Simulation summary

Q: What does HSE06 hybrid DFT give for SrYAgSTe₂ [Cmcm, orthorhombic]?
A: The calculated min. direct gap is 2.073 eV.

Q: What does DFT (PBEsol) give for Mg₂Au₄AgZn [P4/mmm, tetragonal]?
A: The near-Fermi-level density of states (DOS, window half-width ≈ 0.4 eV) is 0.270 states/eV per atom.

Q: What does DFT (PBEsol) give for the (001) facet of KGaH₂ [Cmcm, orthorhombic] (13.5 Å thick)?
A: The E_surf is 0.60 J/m².

Q: What does r2SCAN meta-GGA give for the (010) facet of SrMg₂CrN₄ [Pmn2₁, orthorhombic] (11.2 Å thick)?
A: The VBM depth below vacuum is 4.19 eV.

Task: estimate the r2SCAN meta-GGA result for a neutral scandium vacancy in discandium carbide (Sc₂C) [R-3m, rhombohedral] (in the scandium-rich limit, using a cell of 36 atoms).
Answer: E_f 4.15 eV

Task: estimate the DFT (PBEsol) result for CoCu₅Al₄ [C2/m, monoclinic].
Answer: near-Fermi-level density of states (DOS, window half-width ≈ 0.2 eV) 0.500 states/eV per atom, spin polarization ratio near the Fermi energy -22.53 %, Hill shear modulus 65.97 GPa, E_VRH 169.9 GPa, maximum site-projected spin moment 0.592 Bohr magnetons and Poisson's ratio from the Hill-averaged bulk and shear moduli 0.288

Q: What does mBEEF give for the (110) facet of Hf₂ZrNi [P4/mmm, tetragonal] (6.7 Å thick)?
A: The vacuum work function is 3.79 eV.

Task: estimate the optB88-vdW result for the (100) surface of Ba2CaReO6 [I4/m] (11.8 Å film).
Answer: vacuum work function 3.14 eV

Q: What does r2SCAN meta-GGA give for Ca2SnSiO6 [C2/m] (remark: doubtful: the cell and its end members may not have kept one structure)?
A: The E_mix (ref. CaSnO₃ and CaSiO₃, both Cmcm) is 47.23 meV atom⁻¹.

Task: estimate the SevenNet-l3i5 (machine-learned potential) result for ordered Sr₀.₅Ca₀.₅S₂ [P4/nbm, tetragonal].
Answer: single-crystal elastic constant C44 22.71 GPa, Poisson's ratio from the Hill-averaged bulk and shear moduli 0.271, isotropic aggregate VP 4.981 km s⁻¹, transverse elastic wave velocity in the polycrystal 2.792 km s⁻¹ and Debye temperature derived from elastic moduli 327.3 K

Task: estimate the WC result for a zinc dopant on a silver site in Mg₂La₃Ag [P4/mmm, tetragonal] (1 in every 4 substituted) (remark: doubtful: it includes the strain energy of another functional's geometry).
Answer: ΔE_sub 0.11 eV

Task: estimate the r2SCAN meta-GGA result for the (001) facet of PtSbSe [P2₁3, cubic] (6.3 Å thick) (remark: doubtful: it includes the strain energy of another functional's geometry).
Answer: E_surf 0.53 J/m²

Q: What does r2SCAN meta-GGA give for Zn substituting for Al (site 1 of 2) in Al4Hf2ZrC6 [R-3m] (1 in 16)?
A: The near-Fermi-level density of states (DOS, window half-width ≈ 0.4 eV) is 0.155 states/eV per atom.

Q: What does rVV10 give for a nanosheet of ordered W₀.₅Mo₀.₅S₀.₅Se₁.₅ [Pmc2₁, orthorhombic] (2 monolayers) (remark: doubtful)?
A: The electron affinity is 4.45 eV.

Q: What does HSE06 hybrid DFT give for an aluminum dopant on a manganese site in manganese ditelluride (MnTe₂) [P-3m1, trigonal] (1 in every 9 substituted) (remark: doubtful: it includes the strain energy of another functional's geometry)?
A: The ΔE_sub is 0.29 eV.

Task: estimate the DFT (PBEsol) result for a tungsten dopant on an yttrium site in Ca₃LaY₃Te₈ [R-3m, rhombohedral] (1 in every 6 substituted).
Answer: near-Fermi-level density of states (DOS, window half-width ≈ 0.4 eV) 0.379 states/eV per atom

Q: What does r2SCAN meta-GGA give for BaRh₃Ge₂ [P6/mmm, hexagonal] (remark: doubtful)?
A: The near-Fermi-level density of states (DOS, window half-width ≈ 0.4 eV) is 0.366 states/eV per atom.

Task: estimate the r²SCAN+rVV10 result for MnRh₂In [Fm-3m, cubic] (remark: not the ground state).
Answer: near-Fermi-level density of states (DOS, window half-width ≈ 0.4 eV) 0.544 states/eV per atom, spin polarization ratio near the Fermi energy 39.48 % and maximum site-projected spin moment 4.041 Bohr magnetons

Q: What does r2SCAN meta-GGA give for the (11-20) facet of TaMo₆ [R-3, rhombohedral] (5.9 Å thick)?
A: The average nearest-neighbor distance ⟨dNN⟩ is 2.606 angstrom, the height difference between the highest and lowest nuclei in the film is 4.815 angstrom and the min. internuclear distance is 2.601 angstrom.

Q: What does WC give for the (11-20) facet of Co₄NiCu₂ [R3m, rhombohedral] (4.9 Å thick) (remark: doubtful: it includes the strain energy of another functional's geometry)?
A: The E_surf is 2.84 J/m².

Task: estimate the HSE06 hybrid DFT result for La₂Au₂Ga [P4/mbm, tetragonal].
Answer: near-Fermi-level density of states (DOS, window half-width ≈ 0.2 eV) 0.615 states/eV per atom

Task: estimate the HSE06 hybrid DFT result for a bismuth dopant on a germanium site (site 2 of 3) in Ge₂Si [C222₁, orthorhombic] (1 in every 32 substituted).
Answer: calculated largest eigenvalue gap in the neighborhood of the Fermi level 1.077 eV and calculated energy of the lowest unoccupied state relative to the highest occupied state 0.000 eV

Task: estimate the AM05 result for TiVMo₂N₄ [P3m1, trigonal] (remark: doubtful: it includes the strain energy of another functional's geometry).
Answer: E_form -1.16 eV per atom

Q: What does HISS+SOC give for the (010) facet of Ca₂GeS₄ [Fddd, orthorhombic] (12.1 Å thick)?
A: The electron affinity is 3.38 eV.